First-principles data

O$_\text{i}$–Ge$_\text{Si}$ in α-quartz SiO$_{2}$ (space group P3$_{2}$21, no. 154) (charge -1, spin 1/2, about C1 symmetry, nucleus: O with 1 Si at 1.79 Å, 1 Ge at 1.81 Å and 1 O at 2.04 Å, part of the defect, 2.04 Å from the atom with the most spin) was studied in HSE06, where its smallest-magnitude principal value of the ¹⁷O hyperfine tensor equals 71.9 MHz, its ¹⁷O HFC principal value A$_{ii}$ (second largest in magnitude) equals 73.2 MHz, its largest-magnitude principal value of the ¹⁷O hyperfine tensor equals -173 MHz and its core contribution to the ¹⁷O Fermi contact term equals 70.5 MHz.
Within HSE06, Y on Hf's site in monoclinic HfO2 (space group P21/c) (charge +1, spin 1, about C1 symmetry, nucleus: O with 2 Hf at 2.14 to 2.17 Å and 1 Y at 2.36 Å, with the most spin) (remark: a lower, rearranged state exists) is found to have a smallest-magnitude principal value of the ¹⁷O hyperfine tensor of 38.3 MHz, a ¹⁷O HFC principal value A$_{ii}$ (second largest in magnitude) of 38.5 MHz, a largest-magnitude principal value of the ¹⁷O hyperfine tensor of -143 MHz and a core contribution to the ¹⁷O Fermi contact term of 51.1 MHz.